Relaxed structures from a DFT study of these cases:
- bis(ethylcyclopentadienyl)ruthenium adsorbed on a full inhibitor layer of butylphosphonic acid (bound by BuPO3H2 + OH* → PC4H10O3* + H2O; 3.8 per nm²) on a disordered RuO2 layer on Ru(0001), with 3.8 OH per nm² (a model of ruthenium's native oxide)
- the reaction Ru(EtCp)2 → C14H17Ru* + H* (by C-H scission; Ru(EtCp)2 = bis(ethylcyclopentadienyl)ruthenium) at a full inhibitor layer of butylphosphonic acid (bound by BuPO3H2 + OH* → PC4H10O3* + H2O; 3.8 per nm²) on a disordered RuO2 layer on Ru(0001), with 3.8 OH per nm² (a model of ruthenium's native oxide)
- the reaction [C4H10O3P]H* + Ru(EtCp)2 → [C4H10O3P]Ru(EtCp)* + EtCpH (Ru(EtCp)2 = bis(ethylcyclopentadienyl)ruthenium) at a full inhibitor layer of butylphosphonic acid (bound by BuPO3H2 + OH* → PC4H10O3* + H2O; 3.8 per nm²) on a disordered RuO2 layer on Ru(0001), with 3.8 OH per nm² (a model of ruthenium's native oxide)
- bis(ethylcyclopentadienyl)ruthenium adsorbed on a full inhibitor layer of butylphosphonic acid (bound by BuPO3H2 + OH* → PC4H10O3* + H2O; 3.8 per nm²), less one molecule per cell, on a disordered RuO2 layer on Ru(0001), with 3.8 OH per nm² (a model of ruthenium's native oxide)
- the reaction Ru(EtCp)2 → C14H17Ru* + H* (by C-H scission; Ru(EtCp)2 = bis(ethylcyclopentadienyl)ruthenium) at a full inhibitor layer of butylphosphonic acid (bound by BuPO3H2 + OH* → PC4H10O3* + H2O; 3.8 per nm²), less one molecule per cell, on a disordered RuO2 layer on Ru(0001), with 3.8 OH per nm² (a model of ruthenium's native oxide)
- the reaction [C4H9O3P]H* + Ru(EtCp)2 → [C4H9O3P]Ru(EtCp)* + EtCpH (Ru(EtCp)2 = bis(ethylcyclopentadienyl)ruthenium) at a full inhibitor layer of butylphosphonic acid (bound by BuPO3H2 + OH* → PC4H10O3* + H2O; 3.8 per nm²), less one molecule per cell, on a disordered RuO2 layer on Ru(0001), with 3.8 OH per nm² (a model of ruthenium's native oxide)
- the reaction O-H* + Ru(EtCp)2 → O-Ru(EtCp)* + EtCpH (Ru(EtCp)2 = bis(ethylcyclopentadienyl)ruthenium) at a full inhibitor layer of butylphosphonic acid (bound by BuPO3H2 + OH* → PC4H10O3* + H2O; 3.8 per nm²), less one molecule per cell, on a disordered RuO2 layer on Ru(0001), with 3.8 OH per nm² (a model of ruthenium's native oxide)

They can include metastable forms and reference structures, such as a clean host or a free molecule. Learned potentials proposed many of the starting structures, and made any amorphous part.

A slab (C27H59O45P5Ru92, net moment 0.1 μB), relaxed in r2SCAN+rVV10 with the first 25 atoms held:
228
Lattice="13.485 0 0 -6.7425 11.6784 0 0 0 32.5" pbc="T T F"
Ru 1.348 0.779 6
Ru 4.045 0.779 6
Ru 6.742 0.779 6
Ru 9.439 0.779 6
Ru 12.136 0.779 6
Ru 0 3.114 6
Ru 2.697 3.114 6
Ru 5.394 3.114 6
Ru 8.091 3.114 6
Ru 10.788 3.114 6
Ru -1.349 5.45 6
Ru 1.348 5.45 6
Ru 4.045 5.45 6
Ru 6.742 5.45 6
Ru 9.439 5.45 6
Ru -2.697 7.786 6
Ru 0 7.786 6
Ru 2.697 7.786 6
Ru 5.394 7.786 6
Ru 8.091 7.786 6
Ru -4.046 10.121 6
Ru -1.349 10.121 6
Ru 1.348 10.121 6
Ru 4.045 10.121 6
Ru 6.742 10.121 6
Ru 5.391 1.556 8.032
Ru 10.79 1.552 8.049
Ru -1.348 3.913 8.038
Ru 1.351 3.897 8.028
Ru 6.738 3.891 8.036
Ru 9.425 3.886 8.003
Ru -2.672 6.235 8.032
Ru -0.018 6.241 8.039
Ru -4.041 8.539 8.026
Ru 1.351 8.583 8.043
Ru 6.743 8.555 8.015
Ru -5.37 10.915 8.028
Ru 5.383 10.919 8.033
Ru 0.017 1.542 8.053
Ru 2.682 1.562 8.086
Ru 8.087 1.55 8.073
Ru 4.035 3.901 8.058
Ru 2.725 6.234 8.05
Ru 5.405 6.213 8.076
Ru 8.07 6.25 8.061
Ru -1.347 8.584 8.074
Ru 4.073 8.586 8.06
Ru -2.699 10.892 8.051
Ru -0.015 10.879 8.09
Ru 2.693 10.881 8.089
Ru 10.71 3.092 10.045
Ru -0.036 3.183 10.046
Ru 1.353 5.516 10.042
Ru 9.431 5.452 10.025
Ru 6.789 10.251 10.019
Ru 6.713 0.748 10.144
Ru 4.07 0.859 10.136
Ru 5.389 3.102 10.081
Ru 8.066 3.057 10.141
Ru 6.767 5.368 10.14
Ru -2.694 7.785 10.124
Ru 0.022 7.781 10.121
Ru 2.766 7.781 10.091
Ru -4.055 10.105 10.084
Ru 1.314 0.816 10.226
Ru 9.454 0.867 10.16
Ru 12.185 0.857 10.153
Ru 2.624 3.155 10.168
Ru -1.307 5.444 10.222
Ru 4.103 5.45 10.158
Ru 5.438 7.701 10.151
Ru 8.17 7.826 10.152
Ru 1.242 10.016 10.21
Ru 4.227 10.074 10.217
Ru -1.36 10.114 10.262
O 2.645 10.794 11.354
O 9.395 2.505 11.58
O -0.66 4.121 11.758
O 9.464 5.133 11.912
O 1.335 5.898 12.046
O 3.091 7.901 12.034
O 6.816 0.642 12.12
O 4.078 1.221 12.054
O 12.057 1.299 12.084
O 2.236 3.387 12.13
O 5.698 7.351 12.083
O 5.009 10.037 12.093
O -2.402 10.214 12.076
O 1.229 1.079 12.213
O 8.415 7.771 12.181
Ru 6.719 8.965 12.237
Ru -3.988 11.523 12.247
O 6.885 4.846 12.288
Ru 6.472 11.449 12.284
Ru 4.127 3.191 12.405
Ru 6.955 2.561 12.508
O 4.238 5.229 12.495
Ru -0.101 7.379 12.595
Ru -2.923 8.225 12.587
Ru -2.195 5.355 12.719
Ru 1.937 9.381 12.761
O -5.508 10.331 12.808
Ru -0.513 10.498 12.837
Ru 0.767 4.325 13.13
Ru 8.289 5.915 13.215
Ru 2.805 6.453 13.264
O -1.22 8.657 13.439
Ru 5.824 6.003 13.507
Ru 8.909 2.7 13.616
O 5.456 2.756 13.588
O 10.906 3.661 13.56
O 10.095 1.222 13.739
O -0.535 5.752 13.699
O -3.341 6.637 13.655
O 1.402 7.764 13.778
Ru 11.841 2.014 13.937
O 0.992 10.468 13.901
O -0.026 2.935 14.023
O 2.887 0.031 14.322
O 12.721 0.226 14.294
O 8.547 4.41 14.3
O 6.012 9.082 14.345
O 3.459 9.535 14.309
O 4.38 7.147 14.487
O 2.162 4.939 14.568
H 7.147 7.824 14.604
H 5.357 11.229 14.599
O -1.337 11.322 14.564
O 7.276 6.852 14.688
P 4.606 8.684 14.83
O 5.753 4.729 15.109
H -3.958 8.859 15.22
P -2.664 11.562 15.236
H -2.219 8.697 15.447
H 2.956 11.372 15.357
O 8.741 2.282 15.65
H 4.967 1.831 15.738
H -0.311 4.977 15.793
O 11.329 2.203 15.902
H 9.742 6.113 15.857
H -0.345 7.53 15.918
C -3.152 8.927 15.965
O 4.31 1.215 16.126
P 2.06 4.704 16.127
H -2.057 6.444 16.118
O 9.902 0.06 16.239
H 1.363 7.453 16.23
P 9.957 1.644 16.321
O 2.512 3.234 16.277
H 8.032 5.626 16.506
C -3.064 10.355 16.5
P 5.944 4.664 16.62
C -3.035 6.473 16.597
C 4.599 8.833 16.629
C 0.342 4.925 16.667
C 0.392 7.48 16.725
H 8.16 3.937 16.909
O 2.868 5.714 16.881
H 4.02 9.732 16.852
H 6.483 9.826 16.943
H 4.028 7.98 17.003
H 6.592 8.07 17.004
H 0.407 9.634 16.96
H -4.009 10.673 16.955
O 5.411 3.283 17.075
C -3.366 7.885 17.064
H 0.042 4.022 17.207
C 7.632 4.856 17.16
H 4.2 5.804 17.157
C 5.971 8.922 17.296
H -2.278 10.415 17.257
H -3.026 5.765 17.427
O 5.226 5.814 17.384
H -4.399 7.934 17.426
C 0.192 6.195 17.523
C 0.315 8.737 17.577
Ru 3.629 2.611 17.832
H -2.729 8.146 17.918
H -0.805 6.195 17.976
C 9.855 1.918 18.086
H -0.636 8.79 18.116
H 9.82 3.001 18.238
H 0.915 6.175 18.345
H 1.117 8.756 18.322
H 8.897 1.508 18.421
H 11.959 1.74 18.492
H 11.078 0.231 18.644
C 7.807 5.273 18.621
H 8.881 5.372 18.82
H 7.376 6.269 18.764
C 5.84 8.957 18.815
H -0.976 11.657 18.768
H 1.359 1.167 18.893
C 11.023 1.303 18.857
H 1.409 3.89 18.982
H 5.073 9.689 19.093
H -3.412 10.943 19.106
C 2.188 1.788 19.2
H 5.473 7.983 19.157
H 7.499 10.294 19.208
C 2.211 3.221 19.254
H 7.934 8.587 19.271
H 7.552 3.309 19.466
H 6.119 4.314 19.492
C 7.147 9.304 19.516
C 3.475 1.31 19.638
C 7.198 4.331 19.648
C 3.516 3.635 19.678
C -1.371 11.319 19.729
H 3.848 4.656 19.792
H -1.148 10.258 19.832
C -2.872 11.564 19.821
C 4.27 2.442 19.937
H 5.313 2.408 20.21
C 10.902 1.518 20.361
H 5.91 0.168 20.518
H 10.817 2.591 20.567
H 7.034 9.316 20.602
H 9.97 1.064 20.716
H -0.465 1.41 20.816
H -3.238 11.257 20.81
H 5.439 11.541 20.93
C 12.084 0.934 21.122
C 7.511 4.752 21.076
H 8.588 4.75 21.26
H 7.147 5.765 21.269
H 7.048 4.087 21.81
H 11.98 1.073 22.2
